Computed values

Q: What does r²SCAN give for AgZn2Ga (P4/mmm)?
A: The energy of formation is 0.03 eV/atom.

Task: estimate the LDA result for monoclinic ordered Al0.75Ga0.25SI (No. 8) (remark: doubtful: it includes the strain energy of another functional's geometry).
Answer: energy of mixing from GaSI and AlSI in the Pmn21 structure 1.054 meV/atom

Q: What does BLYP give for Sn substituting for Sb (site 2 of 2) in Y5ScSb6 (C2/m) (1 in 18)?
A: The density of states within about 0.4 eV of the Fermi level is 0.211 states/eV per atom.

Task: estimate the MACE-MPA-0+D3(BJ) (machine-learned potential) result for a neutral oxygen vacancy defect (v_O) in rhombohedral NaBa3SbO6 (No. 167) (44-atom cell, from the pure elements).
Answer: defect formation energy 4.70 eV

Q: What does r²SCAN give for triclinic MgMnVP2O8F2 (No. 2)?
A: The largest spin moment on one atom is 3.803 μB.

Task: estimate the vdW-DF-cx result for KNa2P (Fm-3m).
Answer: calculated band gap 1.10 eV

Task: estimate the r²SCAN result for monoclinic ordered RuAl0.5Ga1.5 (No. 5).
Answer: energy of formation -0.53 eV/atom

Task: estimate the HSE06 result for the rhombohedral ordered Ca2NCl0.5I0.5(11-20) surface (No. 166) (5.5 Å film).
Answer: calculated smallest direct gap 1.319 eV